{"compound": "Hf3Co5B2", "space_group": "P4/mbm", "method": "DFT (r2SCAN)", "⟨q_Bader⟩(Hf) [e]": 1.59, "⟨q_Bader⟩(Co) [e]": -0.69, "⟨q_Bader⟩(B) [e]": -0.66}
{"compound": "Ra3SrS4", "space_group": "Cmmm, no. 65", "method": "r²SCAN+rVV10", "⟨q_Bader⟩(Ra) [e]": 1.49, "⟨q_Bader⟩(Sr) [e]": 1.56, "⟨q_Bader⟩(S) [e]": -1.50}
{"compound": "Li3TcO4", "space_group": "Pmmn", "method": "DFT (r2SCAN)", "⟨q_Bader⟩(Li) [e]": 0.90, "⟨q_Bader⟩(Tc) [e]": 2.24, "⟨q_Bader⟩(O) [e]": -1.23}
{"compound": "Sr6Bi2AsS", "space_group": "P21/c", "method": "r²SCAN+rVV10", "⟨q_Bader⟩(Sr) [e]": 1.36, "⟨q_Bader⟩(Bi) [e]": -2.17, "⟨q_Bader⟩(As) [e]": -2.15, "⟨q_Bader⟩(S) [e]": -1.66}